Computed values

Cmcm TiSi₂(021) on a Fm-3m HfO₂(110) substrate by r2SCAN+rVV10 => shortest distance across 1.70 Å, interface dipole 2.32 eV
TaNi₂Ga on top of GaAs(001) by r2SCAN with HSE06 band edges (remark: this method failed its lab check) => electron barrier 0.75 eV, hole barrier 0.47 eV
Pnma BaSi₂O₅(100)/R-3m RbLuO₂(10-14) heterointerface by r2SCAN+rVV10 with HSE06 band edges => valence offset (film less substrate) -1.90 eV, conduction offset (film less substrate) -0.39 eV
Pbcn Mo₂C(010) on a Pm-3m NdZn(110) substrate by r2SCAN+rVV10 => work of separation 3.56 J/m², shortest distance across 2.42 Å, contact potential 0.97 eV